Calculated properties

Q: What does DFT-r2SCAN give for a Ga atom (neighbours O at 1.82, 1.86, 1.87 and 1.89 Å; nearest metal In at 2.96 Å; 2.83 Å from the defect) at interstitial H (charge +1; as a hydroxyl; nearest metals In at 2.6 Å, In at 2.6 Å, Ga at 2.8 Å, Zn at 3.4 Å and In at 3.5 Å) in a-InGaZnO₄ (low density, 4.75 g/cc) (remark: not checked against measurements; a learned potential made the glass; without the cell's charged background, about 0.2 eV higher per unit of positive charge; with the core hole its sign may differ)?
A: The initial-state Ga 1s binding energy relative to the average for gallium in the defect-free film is 0.20 eV and the Ga 1s BE shift (initial state only, same atom, defective minus pristine) is 0.22 eV.

Task: estimate the r2SCAN-D4//PBE0-D3(BJ) result for the gas-phase reaction SnMe3(tBu) → SnHMe3 + Me2C=CH2 (remark: not checked against measurements).
Answer: heat of reaction at 298 K (ΔH, negative if exothermic) 83.1 kJ/mol

Task: estimate the ωB97M-V//ωB97X-D3(BJ) result for the gas-phase dissociative ionization e⁻ + Zr(CH2tBu)Cl3 → ZrCl3 + CH2tBu⁺ (rearranged) + 2 e⁻ (remark: not checked against measurements).
Answer: 0 K thermochemical threshold energy 9.27 eV

Task: estimate the DFT-r2SCAN result for V_O containing one H in amorphous In_4Ga_1Zn_1O_x (q = -1, d(H–Zn) = 1.73 Å, d(H–Ga) = 1.74 Å, d_min(H···O) = 2.52 Å) (remark: a learned potential made the glass; this method's wavenumbers just missed their lab check).
Answer: ω_max of H (harmonic) 1492 cm-1 and net charge on H by Bader partitioning -0.51 e

Q: What does HSE06 on r2SCAN geometries give for a Ga atom (bonded to 5 O; 2.99 Å from the defect) at interstitial H (charge +1; as a hydroxyl; nearest metals Ga at 2.4 Å, Ga at 2.5 Å, Ga at 3.0 Å, Ga at 3.3 Å and Ga at 3.4 Å) in Ga₂O₃ in the amorphous phase (remark: such values missed their lab check; a learned potential made the glass)?
A: The ⁷¹Ga quadrupolar coupling constant C_Q is 13.0 MHz.

Task: estimate the DFT-PBEsol result for randomly distributed substitutional Ge on Si sites in tungsten silicide WSi₂ (space group I4/mmm) (concentration 18% on the silicon sublattice, 12.2 per 100 sites overall).
Answer: Fermi-level DOS per atom 0.10 states/(eV atom)

Q: What does r2SCAN+rVV10 give for the reaction Hf(OtBu)4 → Hf(OtBu)3* + OtBu* (Hf(OtBu)4 = tetrakis(tert-butoxo)hafnium) on hydroxylated ZrO₂(1̄11) in the monoclinic phase, with 4.5 bridging OH/nm² (1.33 nm² supercell) (remark: this method missed its lab check on barriers; a lower path may exist; crowded by its periodic images; includes a rearrangement of the surface; the saddle may be that of another motion)?
A: The Ea from the adsorbed state is 1.04 eV.

Q: What does r2SCAN+rVV10//rev-vdW-DF2 give for the reaction Al(N(CH3)2)F* → Al(N(CH3)2)* + F* on Al-terminated Al3Ti(110) (remark: the same calculation in rev-vdW-DF2 missed its lab check)?
A: The activation energy (Ea) relative to the adsorbed reactant state is 1.14 eV.